Computed values

Q: What does r2SCAN give for Ba2AgO2F in R-3m (remark: doubtful)?
A: The hole conductivity effective mass (directional harmonic mean) is 3.062 mₑ.

Task: estimate the PBEsol result for Sc3In2N5 in #160.
Answer: hole conductivity effective mass (directional harmonic mean) 0.786 mₑ

Q: What does r2SCAN give for Al2AgLiTeSe3 in #8 (remark: doubtful)?
A: The hole conductivity effective mass (directional harmonic mean) is 0.725 mₑ.

Q: What does PBEsol give for Zn3CaO4 in #160?
A: The hole conductivity effective mass (directional harmonic mean) is 1.024 mₑ.